According to RPA@r²SCAN, MgZrNi2 [P4/mmm] (P4/mmm order with 33% unlike pairs) has an energy relative to the ordered Fm3̄m structure of 32.57 meV/atom.

According to SCAN, Sn₄Si₃ [R3m] (remark: doubtful: it includes the strain energy of another functional's geometry) has a ΔHf of 0.20 eV per atom.

At the GGA-PBEsol level, Cd₃GeO [Pm3̄m] shows a DOS within ~0.2 eV of EF of 0.357 states/eV per atom, a single-crystal elastic constant C11 of 103.6 GPa, a single-crystal elastic constant C12 of 65.97 GPa and a single-crystal elastic constant C44 of -4.11 GPa.

According to r²SCAN, Y₃RuSn₃Ge₂ [P6̄2m] (+1.5% uniaxial strain along [1-100], other dimensions held) has a DOS within ~0.2 eV of EF of 0.510 states/eV per atom, a strain energy of 0.774 meV/atom and a uniaxial stress (+ tensile, − compressive) of 0.886 GPa.

At the PET-OMat-S (machine-learned potential) level, Co3Ni [P4/mmm] shows a B0 of 172 GPa.

As measured, UB12 (Fm-3m) has a formation enthalpy of -103.5 kcal/mol, or -0.3452 eV/atom (298 K). At the HSE level, UB₁₂ [Fm3̄m] shows a ΔHf of -0.29 eV per atom.

At the LDA level, K₂ZrTaO₆ [Fm3̄m] (remark: without LO-TO splitting) shows a maximum zone-center phonon frequency (no LO-TO splitting) of 882 cm-1.

According to SevenNet-l3i5 (machine-learned potential), CdAlF₅ [Immm] has a mean atomic volume of 13.7 Å³ per atom.

At the EV93 level, RbCdCl₂Br [P4/mmm] shows a harmonic average of the effective mass of holes over crystal directions of 0.624 m0.

According to GGA-PBEsol, WIrCu [I4mm] has a 589 nm reflectivity of 51.95 %, a refractive index at a wavelength of 589 nm of 3.725, an extinction coefficient at 589 nm of 2.947 and a refractive index at a wavelength of 193 nm of 1.311.

At the HSE level, scheelite GdTaO₄ shows a harmonic average of the effective mass of holes over crystal directions of 1.916 m0 and a maximum local spin moment of 6.946 Bohr magnetons.

According to vdW-DF-cx, ZrNiSi [Pnma] (remark: doubtful: the average over energy may be far from the value at the Fermi level itself, and can even change the other way) has a DOS within ~0.4 eV of EF of 0.487 states/eV per atom.

At the MACE-MPA-0 (machine-learned potential) level, TiWSi₄ [P4/nmm] shows a B0 of 188 GPa.

At the GGA-PBEsol level, Hf₂VIn [P4/mmm] (+1% biaxial strain in the (001) plane) shows a mean atomic volume of 19.3 Å³ per atom.

At the HSE level, ordered GaAsSe₁.₅Te₁.₅ [P2/m] (-1% uniaxial strain along [010]) shows a DOS within ~0.2 eV of EF of 0.312 states/eV per atom.

According to GGA-PBEsol, ordered CdSe₀.₅S₀.₂₅Te₀.₂₅ [I4̄2m] has a mean atomic volume of 28.7 Å³ per atom.